TM run on BaCaGa2Pt2 (P-3m1, trigonal), Mg_Ca center, 1 of 4 replaced finished: D(E) averaged from about 0.4 eV below to about 0.4 eV above EF = 0.577 states/eV per atom